Simulation summary

At the PBE0-D3(BJ)//ωB97X-D3(BJ) level, the gas-phase dissociative electron attachment e⁻ + Ru(allyl)(CO) → Ru(CO)⁻ + allyl (remark: not checked against measurements) shows a thermochemical reaction threshold ΔE(0 K) of 1.78 eV.
At the PBE0-D3(BJ)//ωB97X-D3(BJ) level, the electron-induced dipolar dissociation of gaseous SbF5 into F⁻ and SbF4⁺ (remark: not checked against measurements) shows a thermochemical reaction threshold ΔE(0 K) of 10.78 eV.
According to ωB97M-V//ωB97X-D3(BJ), the gas-phase dissociative electron attachment e⁻ + AlMe2(CH2tBu) → AlMe2 + CH2tBu⁻ (remark: not checked against measurements) has a thermochemical reaction threshold ΔE(0 K) of 3.37 eV.
At the CCSD(T)//ωB97X-D3(BJ) level, O-atom loss on electron ionization of gaseous WOF4 (products: WF4⁺ + O + 2 e⁻) (remark: not checked against measurements) shows a thermochemical reaction threshold ΔE(0 K) of 16.23 eV.
According to PBE0-D3(BJ)//ωB97X-D3(BJ), the gas-phase ion-pair formation e⁻ + Zr(NCO)(OMe)3 → Zr(OMe)3⁺ + NCO⁻ + e⁻ (remark: not checked against measurements) has a thermochemical reaction threshold ΔE(0 K) of 7.64 eV.
According to r²SCAN-D4//ωB97X-D3(BJ), the gas-phase dissociative electron attachment e⁻ + RhH(CO)2 → Rh(CO)2 + H⁻ (remark: not checked against measurements) has a thermochemical reaction threshold ΔE(0 K) of 2.19 eV.
According to PBE0-D3(BJ)//ωB97X-D3(BJ), the gas-phase dissociative electron attachment e⁻ + GaMe2(NEtMe) → GaMe(NEtMe) + CH3⁻ (remark: not checked against measurements) has a thermochemical reaction threshold ΔE(0 K) of 3.25 eV.
According to ωB97M-V//ωB97X-D3(BJ), the appearance of V⁺ from gas-phase VH under electron impact (co-products: H + 2 e⁻) (remark: not checked against measurements) has a thermochemical reaction threshold ΔE(0 K) of 9.11 eV.
According to ωB97M-V//ωB97X-D3(BJ), the gas-phase dissociative ionization e⁻ + MoH2Cl → MoHCl + H⁺ + 2 e⁻ (remark: not checked against measurements) has a thermochemical reaction threshold ΔE(0 K) of 15.91 eV.
At the ωB97M-V//ωB97X-D3(BJ) level, dissociative electron attachment to gas-phase WO2F yielding WOF⁻ + O (remark: not checked against measurements; a ground state's spin is unsure) shows a thermochemical reaction threshold ΔE(0 K) of 5.11 eV.
At the PBE0-D3(BJ)//ωB97X-D3(BJ) level, the gas-phase dissociative ionization e⁻ + n-C3F7OCF=CF2 → CF3CF2CFOCFCF2 + F⁺ + 2 e⁻ (parent molecule: perfluoro(propyl vinyl ether)) shows a thermochemical reaction threshold ΔE(0 K) of 22.40 eV.
At the r²SCAN-D4//ωB97X-D3(BJ) level, the gas-phase dissociative ionization e⁻ + NiPr → iPr⁺ + N + 2 e⁻ (parent molecule: isopropylnitrene) (remark: not checked against measurements) shows a thermochemical reaction threshold ΔE(0 K) of 10.43 eV.
At the B2GP-PLYP-D3(BJ)//ωB97X-D3(BJ) level, the gas-phase dissociative ionization e⁻ + SiCl2(NHMe2) → SiCl2 + HNMe2⁺ + 2 e⁻ (remark: not checked against measurements) shows a thermochemical reaction threshold ΔE(0 K) of 9.40 eV.
According to ωB97M-V//ωB97X-D3(BJ), the gas-phase dissociative ionization e⁻ + MoCpCl(CO) → MoCpCl⁺ + CO + 2 e⁻ (remark: not checked against measurements) has a thermochemical reaction threshold ΔE(0 K) of 7.90 eV.
According to CCSD(T)//ωB97X-D3(BJ), the gas-phase ion-pair formation e⁻ + Te(SiMe3)2 → Te(SiMe3)⁻ + SiMe3⁺ + e⁻ (remark: not checked against measurements) has a thermochemical reaction threshold ΔE(0 K) of 6.98 eV.
According to r²SCAN-D4//ωB97X-D3(BJ), the gas-phase dissociative electron attachment e⁻ + NEtMe2 → (CH3)2NCHCH3 + H⁻ (parent molecule: ethyldimethylamine) (remark: not checked against measurements) has a thermochemical reaction threshold ΔE(0 K) of 2.96 eV.
According to r²SCAN-D4//ωB97X-D3(BJ), the gas-phase ion-pair formation e⁻ + InH2(tBu) → InH2⁻ + tBu⁺ + e⁻ (remark: not checked against measurements) has a thermochemical reaction threshold ΔE(0 K) of 7.35 eV.
At the ωB97M-V//ωB97X-D3(BJ) level, the electron-induced dipolar dissociation of gaseous SO2Cl into O⁻ and SOCl⁺ (remark: not checked against measurements) shows a thermochemical reaction threshold ΔE(0 K) of 11.59 eV.
According to CCSD(T)//ωB97X-D3(BJ), the gas-phase dissociative ionization e⁻ + AlMe(OH)2 → AlMe(OH) + OH⁺ + 2 e⁻ (remark: not checked against measurements) has a thermochemical reaction threshold ΔE(0 K) of 18.52 eV.
According to ωB97M-V//ωB97X-D3(BJ), the gas-phase ion-pair formation e⁻ + ZnCl(acac) → Zn(acac)⁺ + Cl⁻ + e⁻ (acac: acetylacetonato) (remark: not checked against measurements) has a thermochemical reaction threshold ΔE(0 K) of 7.81 eV.
According to B2GP-PLYP-D3(BJ)//ωB97X-D3(BJ), the gas-phase dissociative electron attachment e⁻ + InMe(OMe)2 → In(OMe)2⁻ + CH3 (remark: not checked against measurements) has a thermochemical reaction threshold ΔE(0 K) of -0.02 eV.
At the PBE0-D3(BJ)//ωB97X-D3(BJ) level, the gas-phase ion-pair formation e⁻ + Ta(NtBu)(NMe2)2 → Ta(NMe2)2⁺ + NtBu⁻ + e⁻ (remark: not checked against measurements; a ground state's spin is unsure) shows a thermochemical reaction threshold ΔE(0 K) of 11.29 eV.
At the B2GP-PLYP-D3(BJ)//ωB97X-D3(BJ) level, the gas-phase dissociative electron attachment e⁻ + GaMe2Br → GaMeBr⁻ + CH3 (remark: not checked against measurements) shows a thermochemical reaction threshold ΔE(0 K) of 1.20 eV.
According to B2GP-PLYP-D3(BJ)//ωB97X-D3(BJ), dissociative electron attachment to gas-phase TiCl3(O2CH) forming O2CH⁻ and TiCl3 (remark: not checked against measurements) has a thermochemical reaction threshold ΔE(0 K) of 0.69 eV.
According to PBE0-D3(BJ)//ωB97X-D3(BJ), the electron-induced dipolar dissociation of gaseous SnFCl into F⁻ and SnCl⁺ (remark: not checked against measurements) has a thermochemical reaction threshold ΔE(0 K) of 8.93 eV.
At the B2GP-PLYP-D3(BJ)//ωB97X-D3(BJ) level, dissociative electron attachment to gas-phase SnCl2Br2 yielding SnClBr2⁻ + Cl (remark: not checked against measurements) shows a thermochemical reaction threshold ΔE(0 K) of -0.63 eV.
At the r²SCAN-D4//ωB97X-D3(BJ) level, the gas-phase dissociative electron attachment e⁻ + ZnF(OH) → ZnF + OH⁻ (remark: not checked against measurements) shows a thermochemical reaction threshold ΔE(0 K) of 2.40 eV.
According to CCSD(T)//ωB97X-D3(BJ), the gas-phase dissociative ionization e⁻ + MoO2ClBr → MoO2Cl + Br⁺ + 2 e⁻ (remark: not checked against measurements; some of this molecule's thresholds have a large triples correction) has a thermochemical reaction threshold ΔE(0 K) of 15.24 eV.
At the PBE0-D3(BJ)//ωB97X-D3(BJ) level, dissociative electron attachment to gas-phase PCl2Br yielding Br⁻ and PCl2 (remark: not checked against measurements) shows a thermochemical reaction threshold ΔE(0 K) of -0.65 eV.
At the PBE0-D3(BJ)//ωB97X-D3(BJ) level, the gas-phase dissociative ionization e⁻ + SiH2(NEtMe) → SiH(NEtMe) + H⁺ + 2 e⁻ (remark: not checked against measurements) shows a thermochemical reaction threshold ΔE(0 K) of 15.86 eV.
At the ωB97M-V//ωB97X-D3(BJ) level, dissociative ionization of gaseous HCOOH by electron impact to give rearranged O2CH⁺, neutral H and 2 outgoing electrons (parent molecule: formic acid) shows a thermochemical reaction threshold ΔE(0 K) of 12.20 eV.
At the CCSD(T)//ωB97X-D3(BJ) level, the gas-phase dissociative electron attachment e⁻ + GaH2(OiPr) → GaH2 + OiPr⁻ (remark: not checked against measurements) shows a thermochemical reaction threshold ΔE(0 K) of 2.40 eV.